DFT results

Task: estimate the SevenNet-0 (machine-learned potential) result for ordered RbSr₀.₅Ca₀.₅Br₃ (space group P2₁/c, #14).
Answer: B_0 16 GPa

Q: What does SevenNet-0 (machine-learned potential) give for TiTaNb2Co8 (space group P3m1)?
A: The B_0 is 215 GPa.

Q: What does MACE-MPA-0 (machine-learned potential) give for CrMnB₈ (space group C2/m, #12)?
A: The B_0 is 300 GPa.

Q: What does SevenNet-l3i5+D3(BJ) (machine-learned potential) give for ordered Mg₀.₈Zn₀.₂O (space group Immm, #71)?
A: The B_0 is 156 GPa.